Crystal  Space group  System  observed  Method  Remark  Result
MnTe  I-4m2  -  MnTe (P63/mmc): bulk modulus = 54 GPa  CHGNet 0.3.0 (machine-learned potential)  doubtful  compression modulus 32 GPa
SnSiC2  No. 156  biaxially strained by -0.75% in the (0001) plane  -  GW (G₀W₀@PBE)  -  computed energy gap 2.29 eV
HfSi5N8  No. 82  -  -  GFN1-xTB (tight binding)  -  conduction-band effective mass 4.35 m0
GeSn5N8  F-43m  -  -  PBE  doubtful: it includes the strain energy of another functional's geometry  E_f 0.40 eV/atom
Ge7Si  No. 156  -  -  SCAN  doubtful: it includes the strain energy of another functional's geometry  E_f 0.02 eV/atom
L12 MnPt3  -  pressure: 3 GPa  MnPt3 (Cu3Au type, Pm-3m) at ambient pressure: ordered moment = 3.6 μB (for Mn, 77 K, atomically ordered)  r2SCAN  -  density of states N(E) averaged over approximately E_F ± 0.2 eV 0.701 states/eV per atom; average Fermi velocity 4.812 10⁵ m/s; near-E_F spin polarization 21.68 %; max. atomic spin moment m_s 4.028 Bohr magnetons
Rb6BiAs  No. 123  pressure: 4.5 GPa  -  PBE+D3  -  conduction-band effective mass 0.14 m0
NbP  No. 62  biaxially strained by +2.4% in the (100) plane  -  PBEsol  -  atomic volume 16.3 Å³/atom